Ga-site-doped GaAs (F-43m) with 6.9×10²⁰ Ti atoms per cm³ (3.12% of that sublattice), without spin-orbit coupling, r2SCAN cell size and shape kept as before doping, periodically spaced neutral dopants, local point group -42m by TASK on r2SCAN geometries (remark: not checked against measurements; another form is close in energy, and other methods may prefer it) => mean energy of the minority-spin Ti d level in the conduction band (above the valence band edge) 2.47 eV, bottom of the minority-spin Ti d level in the conduction band (above the valence band edge) 1.95 eV, top of the minority-spin Ti d level in the conduction band (above the valence band edge) 2.87 eV, filling of the minority-spin Ti d level in the conduction band 0.0 %, share on Ti of the minority-spin Ti d level in the conduction band 51 %